Computed values

## 4H-silicon carbide, nitrogen at an interstitial site adjacent to nitrogen on the carbon site (N$_{\mathrm{i}}$–N$_{\mathrm{C}}$), cubic-like C lattice site (k), N↑ − N↓ = 1 at charge +1 and 0 at charge 0 (moments in μB), local-minimum but not lowest-energy structure at charge 0
HISS results
remark: it has rearranged away from the named sites; this method missed its lab check
(1+/0) charge transition level above the VBM: 1.89 eV
(1+/0) charge transition level below the CBM: 1.79 eV